[HSE] intermetallic NiLuZn [P-62m]: atomic volume = 17.3 Å^3/atom
[HSE] intermetallic WPt2Cu [Pmmm]: atomic volume = 14.4 Å^3/atom